formula & space group & method & result \\
\hline
cubic Ti$_4$ON$_3$ & Pm-3m & DFT (r2SCAN) & density 5.44 g/cm³; energy above competing phases 59 meV/atom; cohesive energy 6.59 eV/atom; states at Fermi level 0.47 per eV per atom \\
tetragonal Fe$_2$WB$_2$ & P4/mbm & DFT (r2SCAN) & density 10.84 g/cm³; energy above competing phases 11 meV/atom; cohesive energy 6.24 eV/atom; states at Fermi level 0.30 per eV per atom \\
tetragonal BeCu$_2$SiS$_4$ & I-42m & DFT (r2SCAN) & density 3.66 g/cm³; energy above competing phases 35 meV/atom; cohesive energy 4.21 eV/atom \\
monoclinic aluminum orthoborate (AlBO$_3$) & C2/m & DFT (r2SCAN) & density 3.79 g/cm³; energy above competing phases 82 meV/atom; cohesive energy 6.54 eV/atom \\
Be7B3 & Im-3m & DFT (r2SCAN) & density 2.09 g/cm³; energy above competing phases 196 meV/atom; cohesive energy 4.37 eV/atom; states at Fermi level 0.14 per eV per atom \\
V3N2 & R-3c & DFT (r2SCAN) & density 6.18 g/cm³; energy above competing phases 47 meV/atom; cohesive energy 5.87 eV/atom; states at Fermi level 0.70 per eV per atom \\
cubic Co$_3$Fe & Fm-3m & DFT (r2SCAN) & density 8.64 g/cm³; energy above competing phases 29 meV/atom; cohesive energy 4.79 eV/atom; states at Fermi level 0.89 per eV per atom \\
cubic Cu$_2$Si & Fm-3m & DFT (r2SCAN) & density 6.26 g/cm³; energy above competing phases 134 meV/atom; cohesive energy 4.09 eV/atom; states at Fermi level 0.35 per eV per atom \\
orthorhombic SrSbO$_2$Br & Cmcm & DFT (r2SCAN) & density 5.31 g/cm³; energy above competing phases -67 meV/atom; cohesive energy 4.48 eV/atom \\
tetragonal SnIn$_2$MgP$_4$ & I-42m & r²SCAN+rVV10 & density 4.10 g/cm³; energy above competing phases 0 meV/atom; cohesive energy 3.47 eV/atom \\
La3Al4O7 & I4/mmm & DFT (r2SCAN) & density 5.83 g/cm³; energy above competing phases 217 meV/atom; cohesive energy 6.17 eV/atom; states at Fermi level 0.26 per eV per atom \\
orthorhombic AgCsSiTe$_3$ & P222$_1$ & r²SCAN+rVV10 & density 4.87 g/cm³; energy above competing phases 91 meV/atom; cohesive energy 3.11 eV/atom \\